First-principles data

diamond cubic Si, O_{i}–N_{i} center, charge 0, spin 1/2, about Cs symmetry, nucleus: Si with 1 O at 1.64 Å, 1 N at 1.74 Å and 2 Si at 2.32 to 2.33 Å, 2.94 Å from the atom with the most spin by DD-PBE0 on HSE06 geometries (remark: this charge is never the stable one) → Voronoi atomic spin population ρ 0.013 electrons
alpha-quartz SiO2 [P3221, no. 154], V_{Si}–F_{O} center, charge 0, spin 1/2, about C1 symmetry, nucleus: F with 1 Si at 1.58 Å, part of the defect, 3.15 Å from the atom with the most spin by r2SCAN on HSE06 geometries → Voronoi atomic spin population ρ -0.001 electrons
4H-SiC [P63mc, no. 186], Al_{Si} defect, 4H polytype, charge 0, spin 1/2, on the hexagonal site of Si, about C1 symmetry, nucleus: Si with 4 C at 1.86 to 1.90 Å, 4.83 Å from the atom with the most spin by DD-PBE0 on HSE06 geometries (remark: the cell is far too small for this state; sensitive to the k-mesh) → Voronoi atomic spin population ρ 0.005 electrons
monoclinic HfO2 [P21/c, no. 14], C_{O} defect, charge -1, spin 1/2, on the O site with 4 Hf at a mean 2.20 Å, about C1 symmetry, nucleus: Hf with 6 O at 2.08 to 2.24 Å and 1 C at 2.20 Å, 2.2 Å from the atom with the most spin by DD-PBE0 on HSE06 geometries (remark: this charge is never the stable one) → Voronoi atomic spin population ρ 0.000 electrons
wurtzite GaN, Ni_{i} defect, charge +1, spin 1/2, about Cs symmetry, nucleus: Ga with 4 N at 1.90 to 2.04 Å and 1 Ni at 2.38 Å, 2.38 Å from the atom with the most spin by hybrid DFT (HSE06) → Voronoi atomic spin population ρ 0.000 electrons, atomic s spin population ρs (PAW sphere) -0.001 electrons, Np↑ − Np↓ in the atom's PAW sphere 0.004 electrons
Si2N2O [Cmc21, no. 36], V_{O} defect, charge -1, spin 1/2, about C1 symmetry, nucleus: Si with 1 O at 1.63 Å and 3 N at 1.72 to 1.74 Å, 4.85 Å from the atom with the most spin by r2SCAN on HSE06 geometries → Voronoi atomic spin population ρ 0.011 electrons
beta-Si3N4 [P63/m], Ti on Si's site next to interstitial H, charge -2, spin 1/2, about Cs symmetry, nucleus: Si with 4 N at 1.67 to 1.82 Å and 1 H at 1.75 Å, 2.84 Å from the atom with the most spin, mean of 2 alike by DD-PBE0 on HSE06 geometries → Voronoi atomic spin population ρ 0.004 electrons
wurtzite ZnO [P63mc], N on O's site, charge +1, spin 1, about C1 symmetry, nucleus: Zn with 3 O at 1.93 to 1.96 Å and 1 N at 2.01 Å, 2.01 Å from the atom with the most spin, mean of 2 alike by DD-PBE0 on HSE06 geometries (remark: this charge is never the stable one) → Voronoi atomic spin population ρ 0.033 electrons
InGaZnO4 [P2/m, no. 10], Co_{Ga} defect, Ga and Zn ordered in rows, charge +1, spin 3/2, about Cs symmetry, nucleus: Zn with 4 O at 1.97 to 2.01 Å, 3.36 Å from the atom with the most spin, mean of 2 alike by DD-PBE0 on HSE06 geometries (remark: the ground state is unsure) → Voronoi atomic spin population ρ 0.007 electrons
zinc-blende SiGe, V_{Si}–P_{Ge} center, an ordered alloy, charge -1, spin 1, about C3v symmetry, nucleus: Si with 4 Ge at 2.40 to 2.43 Å, 2.43 Å from the atom with the most spin, mean of 6 alike by hybrid DFT (HSE06) (remark: the ground state is unsure) → Voronoi atomic spin population ρ 0.061 electrons, atomic s spin population ρs (PAW sphere) 0.004 electrons, Np↑ − Np↓ in the atom's PAW sphere 0.018 electrons, integrated d spin density inside the atomic PAW sphere 0.003 electrons
wurtzite AlN, As_{Al} defect, charge +1, spin 1/2, about Cs symmetry, nucleus: As with 4 N at 1.92 to 2.04 Å, part of the defect, 2.04 Å from the atom with the most spin by r2SCAN on HSE06 geometries (remark: this charge is never the stable one) → Voronoi atomic spin population ρ 0.209 electrons